Simulation summary

Crystal & Space group & Method & Remark & K/μ & Longitudinal sound velocity [km s⁻¹] & Shear sound velocity [km s⁻¹] & v$_{m}$ [km s⁻¹] & Debye temperature T$_{D}$ [K] & Minimum lattice thermal conductivity κ$_{min}$ [W/m·K] \\
\hline
tetragonal CaLa$_{3}$Au$_{4}$ & I4/mmm & r2SCAN & metallic, and in good metals electrons carry most of the heat & 3.99 & 3.02 & 1.31 & 1.48 & 148 & 0.36 \\
BiNi2Te2 & P63/mmc & r²SCAN+rVV10 & metallic, and in good metals electrons carry most of the heat & 1.97 & 3.07 & 1.69 & 1.88 & 201 & 0.46 \\
cubic NbRhZn$_{2}$ & F$\bar{4}$3m & r2SCAN & metallic, and in good metals electrons carry most of the heat & 4.81 & 4.99 & 2.01 & 2.28 & 277 & 0.84 \\
monoclinic BaSrMgSi$_{2}$O$_{7}$ & P2$_{1}$ & r2SCAN & - & 2.02 & 6.20 & 3.39 & 3.78 & 461 & 1.2 \\
orthorhombic silicon disulfide & I2$_{1}$2$_{1}$2$_{1}$ & r2SCAN & - & 1.60 & 5.27 & 3.08 & 3.41 & 365 & 0.82 \\
monoclinic C$_{5}$H$_{8}$N$_{2}$ & P2$_{1}$/c & r²SCAN+rVV10 & - & 2.15 & 3.87 & 2.08 & 2.32 & 337 & 1.1 \\
trigonal In$_{2}$VTe$_{4}$ & P$\bar{3}$m1 & r²SCAN+rVV10 & - & 1.90 & 2.96 & 1.64 & 1.83 & 170 & 0.34 \\
cubic Laves phase HfCr$_{2}$ & - & r2SCAN & metallic, and in good metals electrons carry most of the heat & 0.94 & 3.93 & 2.61 & 2.85 & 339 & 0.81 \\